{"compound": "InAlP2 (P-4m2) with Mg on 6.25% of the In sites (6.8×10²⁰ cm⁻³)", "system": "ordered alloy, periodic array of neutral dopants, at the undoped r2SCAN lattice, no spin-orbit coupling", "method": "TASK on r²SCAN geometries", "remark": "the same calculation in HSE06 missed its lab check", "optical effective mass of the valence-band holes [m₀]": 0.682, "bare plasma energy [eV]": 1.17}
{"compound": "GaP (F-43m) with Mg on 3.12% of the Ga sites (7.7×10²⁰ cm⁻³)", "system": "periodic array of neutral dopants, at the undoped r2SCAN lattice, no spin-orbit coupling", "method": "r²SCAN", "remark": "the same calculation in HSE06 missed its lab check", "optical effective mass of the valence-band holes [m₀]": 0.482, "bare plasma energy [eV]": 1.49}
{"compound": "InAs (F-43m) at a substitutional Sn doping level of 5.6×10²⁰ cm⁻³ (As-site dopant fraction x = 3.12%)", "system": "neutral dopant repeated periodically, cell clamped at the dopant-free r2SCAN+rVV10 lattice, SO coupling ignored", "method": "TASK on r²SCAN geometries", "remark": "the same calculation in HSE06 missed its lab check; the mass is rough, as the band is strongly mixed", "optical effective mass of the valence-band holes [m₀]": 0.459, "bare plasma energy [eV]": 1.29}
{"compound": "2H-MoSe2 (P63/mmc) with Sb on 1% of the Se sites (3.2×10²⁰ cm⁻³)", "system": "bulk layered crystal, periodic array of neutral dopants, at the undoped r2SCAN+rVV10 lattice, no spin-orbit coupling", "method": "r²SCAN on r²SCAN+rVV10 geometries", "remark": "the same calculation in HSE06 missed its lab check", "optical effective mass of the valence-band holes [m₀]": 1.06, "bare plasma energy [eV]": 0.649}